Within transition-state theory on RPBE with PBEsol's prefactor, an isolated Mo adatom on 2 ML of pseudomorphic Co on Cu(100) (remark: not checked against measurements; functionals disagree on its spin; the added element's arrangement is assumed; the prefactor is assumed, and may be tenfold off) is found to have an adatom-surface atom exchange rate per path at 25 °C of 110000 s⁻¹, an adatom-surface atom exchange rate per path at 100 °C of 3e+06 s⁻¹, an adatom-surface atom exchange rate per path at 250 °C of 1.3e+08 s⁻¹ and an adatom-surface atom exchange rate per path at 400 °C of 1.1e+09 s⁻¹.
Within transition-state theory on PBEsol with r²SCAN+rVV10's prefactor, a single Al adatom on the Al_0.75Ta_0.25 surface alloy on Al(111) (alloyed in the top layer only) (remark: not checked against measurements; the added element's arrangement is assumed; the prefactor is assumed, and may be tenfold off) is found to have an adatom-surface atom exchange rate per path at 25 °C of 44000 s⁻¹, an adatom-surface atom exchange rate per path at 100 °C of 1.5e+06 s⁻¹, an adatom-surface atom exchange rate per path at 250 °C of 8.4e+07 s⁻¹ and an adatom-surface atom exchange rate per path at 400 °C of 7.9e+08 s⁻¹.